Calculated properties

Crystal & Space group & Method & Unscreened plasma energy of free electrons [eV] & Least unscreened plasma energy over polarisations [eV] & Lowest plasmon [eV] & Plasmonic quality −ε1/ε2 at 633 nm & Sunlight absorbed by an opaque piece [%] & Daylight through a 10 nm film [%] \\
\hline
Y$_4$Au$_2$In$_5$ & P2/m, #10 & DFT (r2SCAN) & 4.10 & 3.21 & 12.65 & 0.11 & 39 & 27 \\